Simulation summary

[GGA-PBEsol] Fe3Pt2Ni5 (No. 123): polycrystalline transverse sound velocity = 2.830 km/s, ΘD (elastic) = 414.8 K